{"compound": "trigonal MgYAu2Zn2", "space_group": "No. 164", "method": "r2SCAN", "volume [Å³ per atom]": 19}
{"compound": "CdIn2SiAs4", "space_group": "I-42m", "method": "vdW-DF3-opt2", "volume [Å³ per atom]": 27}
{"compound": "rhombohedral Te2Se", "space_group": "No. 160", "method": "MACE-MPA-0+D3(BJ) (machine-learned potential)", "volume [Å³ per atom]": 29}
{"compound": "monoclinic Zr4Pd3PtGe4", "space_group": "No. 6", "method": "PBEsol", "volume [Å³ per atom]": 17}